Simulation summary

HfF₄(100) plus one HfF₄ unit, reaction HfH2* + F* + SiH4(g) → HfH3* + SiH3F(g) at the added Hf atom (originally bonded to 6 F), cell area 1.52 nm² by ωB97M-V//r2SCAN+rVV10 (remark: not checked against measurements) => ΔE of ligand uptake 0.87 eV